Simulation summary

1. OH-terminated m-ZrO₂(1̄11) (4.5 bridging OH nm⁻²), surface Zr atom (bonded to 6 O, and to O of the adsorbate; 1.6 Å below the adsorbate-free surface's top heavy atom; one of 2 alike) beside intact adsorbed HCOOH, coverage = 0.75/nm2: r²SCAN+rVV10 (remark: at best metastable, as a reacted form is lower; a bond of the surface opens) smallest bonded Zr–O distance 2.00 angstrom, maximum Zr–O bond length 2.32 angstrom, interatomic distance of the Zr-O bond (substrate to adsorbate) 2.75 angstrom